DFT results

- tetragonal Sr2PtO4 (#142): DFT (r2SCAN) electron mass (in the ab plane) 1.6 m_e, electron mass (along c) 32 m_e
- monoclinic Sr2Ti6O11N2 (#8): DFT (r2SCAN) electron mass (along b) 0.93 m_e, electron mass (along a) 5.1 m_e